Lu9Fe5C9 (space group P21/m) was studied in r²SCAN (remark: the magnetic order is undecided), where its magnetic moment per atom equals 0.00 μB per atom.
Within HSE, Li2Pb2O3 (space group I213) is found to have a magnetic moment per atom of 0.00 μB per atom.
Hg2SnSiP4 (space group I-4) was studied in r²SCAN, where its magnetic moment per atom equals 0.00 μB per atom.
Y2NiRh (space group Fm-3m) was studied in r²SCAN, where its magnetic moment per atom equals 0.00 μB per atom.